Computed values

PuBr3-type neodymium bromide by rev-vdW-DF2 → magnetic moment 0.75 μB/atom
YTaNi₂Sn₂ (R3m, no. 160) by MACE-MPA-0 (machine-learned potential) → elastic stiffness constant C44 57.47 GPa, VRH Poisson's ratio 0.295, longitudinal wave speed cL in a polycrystal 4.607 km s⁻¹, aggregate shear-wave velocity VS 2.485 km s⁻¹, Debye temperature derived from elastic moduli 306.2 K